First-principles data

[HSE03] Bi2S3 (bismuth sulfide) (space group R-3m), two-dimensional (2D) nanosheet, number of layers: 1: electron affinity = 5.18 eV